First-principles data

According to PBE0-D3(BJ), the gas-phase reaction ZrCp(OH)3 → ZrCp(OH)2 + OH (remark: not checked against measurements) has a reaction entropy at 298 K and 1 bar of 147 J/(mol K). According to PBEsol ΔSCF on r²SCAN+rVV10 geometries, a C atom (in C12H33HfN4; bonded to 2 H, N and C; one of 4 alike) of reacted Hf(NEtMe)4 (turned into C12H33HfN4 (with H from the slab, on Ga and O)) on amorphous InGaZnO4 with 6.9 OH groups/nm² (adsorption density 0.43 nm⁻²) (remark: its lab check passed, but had no case like this; one small patch, and a learned potential made the glass; the surface is metastable, as it has a lower form; other products may be lower) has a C 1s binding energy (referenced to the vacuum level of the adsorbate-free surface, calibrated to one measured line) of 290.31 eV. According to optB88-vdW//rev-vdW-DF2, the reaction HfCpCl3(g) + 2 SiH3Cl(g) → HfSi(s) + 1/2 CpH(g) + SiCl2(g) + 5/4 C2H4(g) + 3 HCl(g) (remark: this method missed its lab check, putting depositions too far uphill) has a ZPE-uncorrected reaction energy (electronic energies only) of 5.38 eV, a thermodynamic driving force as ΔG of reaction at 200 °C, each gas at 1 bar of 3.63 eV, a thermodynamic driving force as ΔG of reaction at 300 °C, each gas at 1 bar of 3.26 eV and a thermodynamic driving force as ΔG of reaction at 400 °C, each gas at 1 bar of 2.89 eV. At the PBEsol on HSE06 geometries level, Y on Zr's site in HfZrO4 in Pc (polar orthorhombic phase, Hf and Zr in alternate (001) planes, charge +1, spin 1, about C1 symmetry, nucleus: O with 2 Zr at 2.07 to 2.15 Å and 1 Hf at 2.16 Å, 2.58 Å from the atom with the most spin) (remark: a lower, rearranged state exists) shows a ¹⁷O hyperfine coupling (Axx + Ayy + Azz)/3 of -4.88 MHz, an axial component of the ¹⁷O hyperfine tensor, (A∥ − A_iso)/2 of -9.60 MHz and a spin density integrated over the atom's Voronoi cell of 0.140 electrons. At the r²SCAN-D4/SMD//B3LYP-D4 level, the aqueous cleavage of the Si-Si bond of SiH(OH)2-SiH3 (a cluster model of silicon) by water (helped by H3PO4) (3 further explicit waters, etchant at 1 mol/L, an alternative to the lowest path found, associative path) (remark: this method missed its lab check) shows an overall free-energy barrier ΔG‡ (25 °C, largest climb from the reactants or any earlier minimum) of 96.0 kJ/mol. According to PBEsol on rescaled r²SCAN geometries, the bound Br–vacancy pair, with the vacancy on the N site, in cubic WN in Pm-3m, #221 (Br with 4 W and 8 N neighbors, incl. vacancy formation, μ_Br from HBr with H2 released, μ_N from pure N) (remark: not checked against measurements; the small cell strains the trapped impurity, raising its energy) has a heat of solution without zero-point correction of 5.77 eV and a heat of solution with the ZPE correction calculated in r2SCAN of 5.79 eV. At the optB88-vdW//rev-vdW-DF2 level, an adlayer of hfac on Al/Cu-terminated θ-CuAl2(101) (1.88 nm² cell, hfac: hexafluoroacetylacetonate) (remark: not checked against measurements; the surface itself rearranges) shows a ΔEf per adsorbate at θ = 0.5 nm⁻² (ref. H2O(g), CH4(g), HF(g), H2(g)) of 7.05 eV, a ΔEf per adsorbate at θ = 2.1 nm⁻² (ref. H2O(g), CH4(g), HF(g), H2(g)) of 7.19 eV and a ΔEf per adsorbate at θ = 2.7 nm⁻² (ref. H2O(g), CH4(g), HF(g), H2(g)) of 7.29 eV. At the r2SCAN meta-GGA level, an O atom (bonded to 3 In; 2.70 Å from the defect) at an O vacancy holding one H (charge -1; as H on metal; the missing O was bonded to 4 In; nearest metals In at 1.7 Å, In at 2.3 Å, In at 2.4 Å, In at 2.7 Å and In at 3.2 Å) in amorphous In-Ga oxide (In:Ga = 3:1) (remark: such values missed their lab check; a learned potential made the glass; it may ionize in a larger cell; metals trap two of the electrons, and in HSE06 such forms are almost never as stable as charge +1) shows a C_Q (e²qQ/h) of ¹⁷O of 4.58 MHz and a ηQ of 0.09. At the r²SCAN-D4/SMD//B3LYP-D4 level, the aqueous cleavage of the Ge-Ge bond of GeH(GeH3)(OH)-GeH3 (a cluster model of germanium) by HF with H3O⁺ (3 further explicit waters, etchant at 1 mol/L, its parts already together, associative path) (remark: this method missed its lab check; the change with temperature is unreliable; ωB97M-V's barriers for Ge and SiGe are far above those from measured etch rates) shows a log₁₀(k_TST/s⁻¹) per bond (80 °C, [preassociated etchant] = 1 M) of -9.8. At the rev-vdW-DF2 level, the band of the Hf-S stretch of SH bonded to Hf (mixed with the torsion of SH bonded to Hf; one mode per cell) at the reacting site after the step O-HfI3* + H2S → O-HfI2(SH)* + HI (earlier: HfI4 binds at O-H and loses I as HI) on hydroxylated (101) face of α-cristobalite SiO2 with 4.9 OH nm⁻² present as single silanols (computational cell 1.6 nm² in area) (remark: the product may have lower forms) shows an average bond length for the stretching mode of 2.474 angstrom. At the r2SCAN meta-GGA level, an H atom (neighbours Ga at 1.58 Å (which has 3 O); nearest O at 2.70 and 2.71 Å) at an O vacancy holding one H (charge 0; as H on metal; the missing O was bonded to 2 Ga and 1 Zn; nearest metals Ga at 1.7 Å, Ga at 2.0 Å, Zn at 2.1 Å, Zn at 2.5 Å and Zn at 3.4 Å) in amorphous GaZnO_x (Ga/Zn = 1/2) (remark: not checked against measurements; a learned potential made the glass; this form is never the stable one in HSE06) shows a Fermi contact term of the ¹H hyperfine interaction of 81.5 MHz, a smallest-magnitude principal value of the ¹H hyperfine tensor of 74.5 MHz, a ¹H A-tensor principal value (middle by absolute value) of 75.8 MHz and a largest-magnitude principal value of the ¹H hyperfine tensor of 94.1 MHz. According to harmonic transition-state theory on r²SCAN+rVV10//rev-vdW-DF2, the reaction Ru(C6H6)(chd)* → Ru(C6H6)* + chd* on Al-terminated RuAl(100) precovered with 1.9 CH3CH(CH2)CH3 per nm² (1.61 nm² cell, chd: 1,3-cyclohexadiene) (remark: the same calculation in rev-vdW-DF2 missed its lab check on clean surfaces' barriers; no saddle, and the path may rise further; may be too fast, as any rise to the separated fragments isn't counted) has a log10(k1/s⁻¹), forward step, T = 200 °C of -20.2, a log10(k1/s⁻¹), forward step, T = 300 °C of -14.5, a log10(k1/s⁻¹), forward step, T = 400 °C of -10.4 and a base-10 logarithm of the reaction probability per incident gas molecule at 300 °C, if not blocked by the layer of -26.8. At the HSE06 on r²SCAN geometries level, an H atom (neighbours Ga at 1.57 Å (which has 3 O), In at 2.03 Å (4 O); nearest O at 2.59 and 2.65 Å) at an O vacancy holding one H (charge -1; as H on metal; the missing O was bonded to 1 In and 2 Ga; nearest metals In at 1.7 Å, Ga at 1.9 Å, Ga at 2.4 Å, In at 3.2 Å and Ga at 3.4 Å) in amorphous InGaO_x (In/Ga = 2/1) (remark: such values missed their lab check, which had only other elements; a learned potential made the glass; it may ionize in a larger cell; metals trap two of the electrons, and in HSE06 such forms are almost never as stable as charge +1) shows a ²H C_Q of 0.091 MHz and a ηQ of 0.09. According to rev-vdW-DF2, solid Re(C5H4I)(CO)3 (C5H4I has SMILES Ic1cc[cH-]c1) (crystallizing as discrete molecules in P212121, with Z = 4 for the primitive cell) has a calculated density of 3.119 g/cc, a length of the shortest crystallographic axis of 7.470 angstrom, a lattice constant along the cell axis of intermediate length of 10.935 angstrom, a longest cell axis length of 12.024 angstrom and a lowest Γ-point optical phonon wavenumber of 21 cm⁻¹. At the r²SCAN+rVV10 level, the etch step *InCl2 + Cl2(g) → *InCl2-Cl + Cl (on 1 P), where Cl is shared with In (Cl2 splitting its Cl-Cl bond; once the site has reacted with 2 Cl2) on unpassivated InP(110) surface (periodic surface cell, 1.47 nm² in area) (remark: the reference surface relaxed to a lower form; the saddle covers only a later part of the step) shows an In-Cl separation at the saddle point (bond formed in the reaction) of 3.13 angstrom, a Cl-Cl interatomic distance at the saddle point, a bond the reaction breaks of 4.42 angstrom and a minimum possible magnitude of the TS imaginary frequency of 56 cm⁻¹. At the DFT-LDA level, (Y, W) co-doped monoclinic HfO2 (P21/c) with 12.5% Y and 6.25% W on the cation sites (unstressed, disorder represented by a single Hf26Y4W2O64 quasirandom cell) (remark: not checked against measurements) shows an ε∞ (mean) of 5.10. At the DD-r²SCAN level, the C_Si–Ge_Si center in β-Si3N4 in P6_3/m, #176 (lowest formation energy configuration for each q) (remark: not checked against measurements) shows a defect relaxation volume in charge state -2 at EF = E_VBM of 2.4 Å^3, a relaxation volume at charge -2, Fermi level at the bottom of the conduction band of -2.1 Å^3, a biaxial strain coefficient of the formation energy ((001) plane, tensile strain positive) in charge state -2, Fermi energy at the valence-band maximum of 29 meV/%, a rate of change of the formation energy with uniaxial-stress tensile strain along [100], q = -2, Fermi energy at the valence band edge, lowest value over orientations of -10 meV/% and a strain coefficient of the formation energy (tension positive) for uniaxial loading along [100] with free lateral relaxation, most positive over orientations, charge -2, Fermi level at EV of 41 meV/%. According to DD-r²SCAN, the point defect Hf_Ga in GaP (spin magnetic moments of 1 and 2 μB in charge states 0 and -1, respectively) (remark: such barriers missed their lab check, and real ones can be far lower) has a classical e⁻ capture barrier (CCD curve crossing, q_initial = 0) of 0.13 eV and a Marcus electron-capture barrier, q = 0 of 0.13 eV. According to LAK with a full core hole on r²SCAN geometries, an O atom (neighbours Ga at 1.85 Å (which has 4 O), Ga at 1.89 Å (4 O), In at 2.13 Å (5 O); 2.38 Å from the defect) at an O vacancy (charge +2; the missing O was bonded to 1 In and 2 Ga; nearest metals Ga at 1.9 Å, In at 2.2 Å, Ga at 2.3 Å, Ga at 3.2 Å and Ga at 3.3 Å) in amorphous In-Ga oxide (In:Ga = 1:5) (remark: such values missed their lab check; a learned potential made the glass) has an O K-edge XAS onset shift vs. the same atom in the defect-free structure of 0.04 eV and a centre-of-gravity shift of the O K-edge absorption spectrum with respect to the same atom in the defect-free cell of -0.47 eV. According to TASK, a near-interface Ga vacancy, Al2O3 on As-terminated (001) In0.5Ga0.5As (2.4 Å into In0.5Ga0.5As from interface 2, lower As-terminated (001) In0.5Ga0.5As against Al2O3, site bonded to 4 As) (remark: one site in one model; one charge is only metastable; the defect moves or rebonds away from this site; the same calculation in HSE06 missed its lab check) has an ε(+1/0) − E_VBM, In0.5Ga0.5As of 0.99 eV. According to DFT (PBEsol), cubic CoSi2 in Fm-3m, #225 (cubic fluorite, shear plane (111), shear direction [1-10], all other σij = 0) (remark: past the first instability in r2SCAN) has a true shear stress τ at γ = 14% of 7.04 GPa, a true shear stress τ at γ = 17.5% of 8.46 GPa, a true shear stress τ at γ = 21% of 10.5 GPa, a true shear stress τ at γ = 24.5% of 12.2 GPa, a true shear stress τ at γ = 28% of 14.9 GPa and a true shear stress τ at γ = 31.5% of 17.1 GPa. At the HSE06 on r²SCAN+rVV10 geometries level, wurtzite Zn0.67Mg0.33O with 8.33% Ca on the cation sublattice (zero external stress, single Zn28Mg16Ca4O48 SQS cell, concerted ferroelectric switching via layered hexagonal geometry) shows a computed band gap Eg (at the transition state) of 3.46 eV. At the B3LYP-D4/C-PCM level, the fourth transition state in the aqueous cleavage of the Hf-N bond of Hf(NH2)3-NHHf(NH2)3 (a cluster model of a nitrogen-rich nitride of Hf) by HF2⁻ (3 further explicit waters, etchant at 1 mol/L, a path on which the metal first binds the new group; at this point: H transfer) shows a r(Hf–N_leaving) of 2.445 angstrom and an imaginary frequency (absolute value) of 852 cm⁻¹. According to RPBE, Sn diffusion in bulk Ir (remark: the same calculation in r2SCAN missed its lab check) has a Qd, including any defect formation of 3.62 eV.